| Formula | Case | Theory | Remark | Quadrupole coupling C_Q of ²H [MHz] | Field-gradient asymmetry η |
|---|---|---|---|---|---|
| a-GaZnO (Ga:Zn = 2:1) | H atom (neighbours Ga at 1.63 Å (which has 4 O), Zn at 1.75 Å (3 O); nearest O at 2.62 and 2.68 Å) at an O vacancy holding one H (charge -1; as H on metal; the missing O was bonded to 2 Ga and 1 Zn; nearest metals Ga at 1.6 Å, Zn at 1.8 Å, Ga at 3.1 Å, Zn at 3.4 Å and Ga at 3.5 Å) | HSE06 on r²SCAN geometries | such values missed their lab check, which had only other elements; a learned potential made the glass; metals trap two of the electrons | 0.080 | 0.24 |
| a-InZnO (In:Zn = 5:1) | H atom (of a hydroxyl; nearest O at 0.981 and 1.88 Å; its O has In at 2.16 Å (which has 6 O), In at 2.25 Å (5 O)) at interstitial H (charge +1; as a hydroxyl; nearest metals In at 2.6 Å, In at 2.6 Å, In at 2.6 Å, In at 2.8 Å and In at 3.4 Å) | LAK on r²SCAN geometries | such values missed their lab check, which had only other elements; a learned potential made the glass | 0.246 | 0.07 |
| amorphous InGaZnO4 | H atom (neighbours Ga at 1.67 Å (which has 4 O), Zn at 1.72 Å (3 O); nearest O at 2.51 and 2.58 Å) at interstitial H (charge -1; as H on metal; nearest metals Ga at 1.7 Å, Zn at 1.7 Å, Zn at 2.7 Å, Ga at 3.3 Å and Ga at 3.3 Å) | r²SCAN | such values missed their lab check, which had only other elements; a learned potential made the glass; usually not the lowest form at this charge; includes a lasting rearrangement of the glass | 0.082 | 0.15 |
| amorphous indium gallium zinc oxide with an atomic ratio of In:Ga:Zn = 4:1:1 | H atom (of a hydroxyl; nearest O at 0.968 and 2.38 Å; its O has In at 2.21 Å (which has 5 O), In at 2.39 Å (5 O), In at 2.41 Å (5 O)) at interstitial H (charge -1; as a hydroxyl; nearest metals In at 2.6 Å, In at 2.7 Å, In at 2.7 Å, In at 2.7 Å and In at 2.7 Å) | r²SCAN | such values missed their lab check, which had only other elements; a learned potential made the glass; the structure isn't a minimum in HSE06; it may ionize in a larger cell; metals trap two of the electrons, and in HSE06 such forms are almost never as stable as charge +1 | 0.290 | 0.02 |
| a-InGaO (In:Ga = 1:2) | H atom (of a hydroxyl; nearest O at 1.003 and 1.59 Å; its O has Ga at 1.85 Å (which has 4 O), In at 2.20 Å (6 O)) at interstitial H (charge +1; as a hydroxyl; nearest metals Ga at 2.4 Å, Ga at 2.5 Å, In at 2.6 Å, Ga at 2.9 Å and In at 3.3 Å) | r²SCAN | such values missed their lab check, which had only other elements; a learned potential made the glass; includes a lasting rearrangement of the glass | 0.185 | 0.10 |
| amorphous indium gallium zinc oxide with an atomic ratio of In:Ga:Zn = 3:1:2 | H atom (neighbours In at 1.87 Å (which has 4 O), In at 1.90 Å (5 O); nearest O at 2.32 and 2.37 Å) at an O vacancy with one H 3.6 Å away (charge -1; as H on metal; the missing O was bonded to 3 In and 1 Ga; the metals nearest to the vacant site are Zn at 1.5 Å, Ga at 1.6 Å, In at 2.5 Å, Zn at 2.8 Å and Zn at 3.5 Å) | r²SCAN | such values missed their lab check, which had only other elements; a learned potential made the glass; it may ionize in a larger cell; metals trap two of the electrons, and in HSE06 such forms are almost never as stable as charge +1 | 0.050 | 0.45 |
| amorphous indium gallium zinc oxide with an atomic ratio of In:Ga:Zn = 10:1:1 | H atom (neighbours Ga at 1.63 Å (which has 4 O); nearest O at 2.56 and 2.61 Å) at interstitial H (charge -1; as H on metal; nearest metals Ga at 1.6 Å, In at 2.9 Å, In at 3.1 Å, Zn at 3.2 Å and In at 3.3 Å) | HSE06 on r²SCAN geometries | such values missed their lab check, which had only other elements; a learned potential made the glass; the structure isn't a minimum in HSE06; usually not the lowest form at this charge | 0.060 | 0.04 |
| a-InGaO (In:Ga = 1:5) | H atom (of a hydroxyl; nearest O at 1.019 and 1.54 Å; its O has Ga at 1.85 Å (which has 4 O), In at 2.12 Å (6 O)) at interstitial H (charge +1; as a hydroxyl; nearest metals Ga at 2.4 Å, Ga at 2.5 Å, In at 2.5 Å, Ga at 2.7 Å and Ga at 3.3 Å) | r²SCAN | such values missed their lab check, which had only other elements; a learned potential made the glass | 0.148 | 0.21 |
| amorphous Ga-Zn oxide (Ga:Zn = 1:1) | H atom (neighbours Zn at 1.69 Å (which has 4 O), Zn at 1.71 Å (3 O); nearest O at 2.50 and 2.57 Å) at interstitial H (charge -1; as H on metal; nearest metals Zn at 1.7 Å, Zn at 1.7 Å, Zn at 2.8 Å, Zn at 3.1 Å and Ga at 3.2 Å) | r²SCAN | such values missed their lab check, which had only other elements; a learned potential made the glass; usually not the lowest form at this charge | 0.042 | 0.84 |
| amorphous In-Ga oxide (In:Ga = 1:1) | H atom (neighbours Ga at 1.67 Å (which has 4 O), In at 2.22 Å (4 O); nearest O at 2.52 and 2.56 Å) at an O vacancy holding two H (charge +2; as one H on metal and a hydroxyl; the missing O was bonded to 2 In and 2 Ga; nearest metals Ga at 2.0 Å, In at 2.3 Å, Ga at 2.3 Å, In at 3.0 Å and In at 3.3 Å) | HSE06 on r²SCAN geometries | such values missed their lab check, which had only other elements; a learned potential made the glass | 0.063 | 0.08 |
| amorphous In-Ga-Zn oxide (In:Ga:Zn = 3:2:1) | H atom (of a hydroxyl; nearest O at 0.969 and 2.27 Å; its O has Ga at 1.88 Å (which has 4 O), Zn at 2.07 Å (5 O)) at interstitial H (charge +1; as a hydroxyl; nearest metals Ga at 2.4 Å, Zn at 2.5 Å, Ga at 2.8 Å, Zn at 2.9 Å and Ga at 3.1 Å) | LAK on r²SCAN geometries | such values missed their lab check, which had only other elements; a learned potential made the glass | 0.290 | 0.05 |
| amorphous In-Zn oxide (In:Zn = 1:2) | H atom (neighbours Zn at 1.68 Å (which has 3 O), In at 1.87 Å (4 O), Zn at 1.97 Å (4 O); nearest O at 2.46 and 2.52 Å) at an O vacancy holding one H (charge +1; as H on metal; the missing O was bonded to 1 In and 3 Zn; nearest metals Zn at 1.7 Å, In at 1.9 Å, Zn at 2.2 Å, Zn at 2.7 Å and In at 3.3 Å) | HSE06 on r²SCAN geometries | such values missed their lab check, which had only other elements; a learned potential made the glass; the sign means little, as η is near 1 | -0.052 | 0.96 |